Computed values

Formula; System; Method; Remark; Shortest Al-O bond distance [angstrom]; Al-O bond length (max) [angstrom]; Surface–adsorbate Al–O bond length [angstrom]
am-Al₂O₃ with a surface OH concentration of 7.2 per nm²; "surface Al atom (bonded to 5 O, and to O of the adsorbate; 1.8 Å below the adsorbate-free surface's top heavy atom) beside intact adsorbed Hf(OMe)4, coverage 0.90 per nm²"; r2SCAN+rVV10; "one small patch, and a learned potential made the glass; the surface is metastable, as it has a lower form; partly dissociated, with a bond stretched by over 18%; a bond of the surface opens"; 1.84; 2.26; 1.85